Crystal & Symmetry & Case & Method & Calculated maximum gap around the Fermi energy [eV] & Calculated E$_{gap}$ (HOMO-LUMO) [eV] \\
\hline
Ba$_{3}$HfSn$_{2}$O$_{9}$ & P4/mmm, No. 123 & neutral H interstitial defect, calculated in a cell of 30 atoms & r2SCAN & 2.371 & 0.000 \\